First-principles data

When diffusion of the interstitial C along the Σ3 (112)[1-10] symmetric tilt grain boundary in CsCl-type RuAl is calculated with r2SCAN (remark: not checked against measurements), the ΔE_seg (reference: same defect in bulk RuAl, negative = segregation favored) is -1.39 eV.